Calculated properties

Within a mean-field microkinetic model on RPBE//rev-vdW-DF2 (worse than guessing on published processes), thermal ALD of Cu on Cu(111) from [CuI]3, then chd (doses: 10 Pa for 2 s then 100 Pa for 10 s, with 5 s purges, chd: 1,3-cyclohexadiene) (remark: this model missed its lab check; growth may be false or begin too cold, as the functionals may put it too far downhill; no growth of Cu) is found to have a net growth per cycle (GPC) of Cu at 100 °C of 0.00 atoms/nm² and a net growth per cycle (GPC) of Cu at 200 °C of 0.00 atoms/nm².